Simulation summary

Q: What does r²SCAN give for Ru-for-Ni substitution at the Σ5 (210)[001] STGB of fluorite NiSi₂ (substitutional at the most compressed Ni site, one solute per 1.30 nm²) (remark: not checked against measurements)?
A: The segregation energy from a substitutional site in bulk NiSi2 (negative if bound) is 0.75 eV.

Task: estimate the RPBE result for P-for-Ni substitution at the coincidence-site-lattice interface of NiSi₂(111) (Si-terminated) and TaN(0001) (WC-type, Ta-terminated) (one solute per 0.88 nm² of interface, lattice-matched at 7:12 surface cells with a 10.9° twist, mismatch strain of -1% and -1% taken up by TaN) (remark: not checked against measurements; an idealized interface, with no sites tried inside the TaN; the solute relaxes over 1 Å off that site).
Answer: segregation energy from a substitutional site in bulk NiSi2 (negative if bound) (most stable site) -1.43 eV

Task: estimate the r²SCAN result for Cl substituting for Ni at the metastable form of the coincidence interface of Si-terminated NiSi2(111) with N-terminated TiN(111) (solute on an Ni site 1.7 Å from the interface, one per 0.88 nm², 7:12 cell match, 10.9° rotation, TiN strain -2.8% and -2.8%) (remark: not checked against measurements; an idealized interface, with no sites tried inside the TiN; the clean interface may be only metastable).
Answer: segregation energy from a substitutional site in bulk NiSi2 (negative if bound) -3.76 eV